{"formula": "cubic B1 N1", "sg": "F4̄3m", "case": "Be substitutional on B complexed with a missing N atom, charge -1, spin 1/2, about Cs symmetry, nucleus: N with 4 B at 1.54 to 1.57 Å, 4.08 Å from the atom with the most spin, mean of 2 alike", "xc": "PBEsol on HSE06 geometries", "isotropic ¹⁴N hyperfine coupling a [MHz]": 11.0, "axial ¹⁴N hyperfine coupling b (A∥ = a + 2b) [MHz]": 1.10, "quadrupole coupling eQVzz/h of ¹⁴N [MHz]": 0.23, "net spin on the atom (in its Voronoi cell) [electrons]": 0.021}
{"formula": "wurtzite AlN", "case": "Li substitutional on Al complexed with a Ti substitutional on Al, charge 0, spin 1/2, about Cs symmetry, nucleus: N with 3 Al at 1.82 to 1.84 Å and 1 Li at 1.94 Å, 3.33 Å from the atom with the most spin, mean of 2 alike", "xc": "r²SCAN on HSE06 geometries", "remark": "in a test radical the isotropic part was over 25% off the all-electron value", "isotropic ¹⁴N hyperfine coupling a [MHz]": 4.91, "axial ¹⁴N hyperfine coupling b (A∥ = a + 2b) [MHz]": 2.86}